Computed values

Sr2YNi3O8 (P4/mmm) was studied in PBE+U, where its calculated E_g sampled on the k-grid (possibly larger than the full-zone gap, set to 0 when less than 0.1 eV) equals 0.00 eV.

Be15Cr6Pd8 (I-42m) was studied in GGA-PBE, where its calculated E_g sampled on the k-grid (possibly larger than the full-zone gap, set to 0 when less than 0.1 eV) equals 0.00 eV.

Ca4Mn5P5 (Amm2) was studied in GGA-PBE, where its calculated E_g sampled on the k-grid (possibly larger than the full-zone gap, set to 0 when less than 0.1 eV) equals 0.00 eV.

Cd2MnO4 (I41/acd) was studied in PBE+U, where its calculated E_g sampled on the k-grid (possibly larger than the full-zone gap, set to 0 when less than 0.1 eV) equals 0.20 eV.

YFe2BGe (Cmcm) was studied in GGA-PBE, where its calculated E_g sampled on the k-grid (possibly larger than the full-zone gap, set to 0 when less than 0.1 eV) equals 0.00 eV.

Ti3Co2SiP2 (Cmcm) was studied in GGA-PBE, where its calculated E_g sampled on the k-grid (possibly larger than the full-zone gap, set to 0 when less than 0.1 eV) equals 0.00 eV.

Mn4Ag3O8 (Pmmn) was studied in PBE+U, where its calculated E_g sampled on the k-grid (possibly larger than the full-zone gap, set to 0 when less than 0.1 eV) equals 0.00 eV.

HgNiC2O6 (R-3) was studied in PBE+U, where its calculated E_g sampled on the k-grid (possibly larger than the full-zone gap, set to 0 when less than 0.1 eV) equals 1.80 eV.

Mg3Mn9O16 (C2) was studied in r²SCAN, where its calculated E_g sampled on the k-grid (possibly larger than the full-zone gap, set to 0 when less than 0.1 eV) equals 1.06 eV.

Within PBE+U, Cs3VGe2O7 (C2/c) is found to have a calculated E_g sampled on the k-grid (possibly larger than the full-zone gap, set to 0 when less than 0.1 eV) of 2.13 eV.

Within PBE+U, SrNiGeO4 (Pnma) is found to have a calculated E_g sampled on the k-grid (possibly larger than the full-zone gap, set to 0 when less than 0.1 eV) of 2.94 eV.

Fe2GeO5 (Cmc21) was studied in PBE+U, where its calculated E_g sampled on the k-grid (possibly larger than the full-zone gap, set to 0 when less than 0.1 eV) equals 2.17 eV.

Within PBE+U, Eu2NdMn6Si6 (I4/mmm) (remark: 4f levels left out) is found to have a calculated E_g sampled on the k-grid (possibly larger than the full-zone gap, set to 0 when less than 0.1 eV) of 0.00 eV.

Within r²SCAN, MgY2CrO6 (P21/c) is found to have a calculated E_g sampled on the k-grid (possibly larger than the full-zone gap, set to 0 when less than 0.1 eV) of 0.29 eV.

Within r²SCAN, Sb2Cr2O7 (Fd-3m) is found to have a calculated E_g sampled on the k-grid (possibly larger than the full-zone gap, set to 0 when less than 0.1 eV) of 0.00 eV.

YCoGe2O7 (Cmme) was studied in r²SCAN, where its calculated E_g sampled on the k-grid (possibly larger than the full-zone gap, set to 0 when less than 0.1 eV) equals 0.70 eV.